Computed values

DFT-HSE06 predicts that Tl3Tb2YS6 in C2/m (remark: 4f levels left out) has a theoretical band gap of 2.1 eV. DFT-HSE06 predicts that BaMnCl6 in C2/c has a theoretical band gap of 1.9 eV. DFT-r2SCAN gives LaNiIr in Imma a theoretical band gap of 0.0 eV. DFT-HSE06 gives Mn2Si2O7 in C2/m a theoretical band gap of 3.5 eV. DFT-r2SCAN gives CoC4N6 in Pnnm a theoretical band gap of 1.3 eV. r2SCAN+rVV10 predicts that Sm2TbIn3Te6 in C2/m (remark: 4f levels left out) has a theoretical band gap of 0.0 eV. DFT-HSE06 predicts that Ra2SrF6 in Immm has a theoretical band gap of 8.0 eV. DFT-HSE06 gives MgNiCo2O6 in P-1 a theoretical band gap of 2.0 eV. DFT-HSE06 predicts that CsRb2Cu2Cl6 in C2/m has a theoretical band gap of 0.1 eV. DFT-HSE06 gives RbAcSiS4 in P21/m a theoretical band gap of 3.9 eV. DFT-HSE06 gives LaW4O12 in Im-3m a theoretical band gap of 0.0 eV. DFT-HSE06 predicts that Sc2GaS4 in Fd-3m has a theoretical band gap of 0.0 eV. DFT-HSE06 gives RbTlAg2Cl6 in R3 a theoretical band gap of 1.8 eV. DFT-HSE06 predicts that BaSrBiInO6 in F-43m has a theoretical band gap of 1.1 eV. DFT-HSE06 gives Rb2AgSnBr5 in Cmc21 a theoretical band gap of 3.0 eV. DFT-HSE06 predicts that BaPtSn2Ge in I4mm has a theoretical band gap of 0.0 eV. DFT-HSE06 predicts that Li3CoCr3O8 in R-3m has a theoretical band gap of 2.3 eV. DFT-HSE06 gives MoFe2P12 in Pbcn a theoretical band gap of 0.6 eV. DFT-HSE06 gives SrCr6S8 in R-3 a theoretical band gap of 0.7 eV. DFT-r2SCAN gives NiRhSn4 in P4/mmm a theoretical band gap of 0.0 eV. DFT-r2SCAN predicts that MgCu8Zn2 in Immm has a theoretical band gap of 0.0 eV. DFT-HSE06 gives MgIn2Sn in Cmmm a theoretical band gap of 0.0 eV. DFT-r2SCAN gives ScNi4P3 in P4/mmm a theoretical band gap of 0.0 eV. DFT-HSE06 gives AgCu2SbSe4 in I-42m a theoretical band gap of 0.3 eV. DFT-r2SCAN gives GdCdSn2 in P4/mmm a theoretical band gap of 0.0 eV. DFT-HSE06 gives RbZnSbCl6 in P312 a theoretical band gap of 4.2 eV. DFT-r2SCAN gives BaSrCl2F2 in P4mm a theoretical band gap of 6.0 eV. DFT-r2SCAN gives Na4BeP2 in R-3m a theoretical band gap of 1.5 eV. DFT-r2SCAN gives ZnRh3O6 in Cmmm a theoretical band gap of 0.0 eV. DFT-HSE06 gives K2Pd(NO3)4 in P21/c a theoretical band gap of 4.1 eV. DFT-r2SCAN gives YPdAl in Pbcm a theoretical band gap of 0.0 eV. DFT-HSE06 gives K3Na2TiF9 in P-3m1 a theoretical band gap of 4.6 eV.